Simulation summary

monoclinic C3Mo4Ta2 (Cm, no. 8) was studied in N12 (remark: doubtful: it includes the strain energy of another functional's geometry), where its relative energy vs. the C2/m ordering with 50% heteroatomic pairs equals -4.988 meV atom⁻¹. Rh6PdCu (C2) was studied in DFT-HSE06 (remark: doubtful: it includes the strain energy of another functional's geometry), where its relative energy vs. the C2/m ordering with 50% heteroatomic pairs equals -2.195 meV atom⁻¹. Within HSE12s, monoclinic Al6NiTi (C2, no. 5) (remark: doubtful: it includes the strain energy of another functional's geometry) is found to have a relative energy vs. the C2/m ordering with 50% heteroatomic pairs of -16.14 meV atom⁻¹.